Calculated properties

Q: What does r2SCAN ΔSCF on r2SCAN+rVV10 geometries give for a surface Ir atom (bonded to O and 9 Ir, and to Mg of the adsorbate; 1.3 Å below the adsorbate-free surface's top heavy atom) beside intact adsorbed MgCp2 on Ir(111) with one fcc-bound O atom per four top-layer Ir atoms (2×2 periodicity) (surface coverage 0.98 nm⁻²) (remark: its lab check passed, but had no case like this; partly dissociated, with a bond stretched by over 18%)?
A: The EB(Ir 4f7/2) (EF = 0, calibrated to one experimental line) is 60.63 eV, the Ir 4f7/2 CLS relative to the substrate component is -0.18 eV, the initial-state Ir 4f7/2 chemical shift referenced to the substrate signal is -0.28 eV and the final-state contribution to the Ir 4f7/2 core-level shift relative to the substrate peak is 0.10 eV.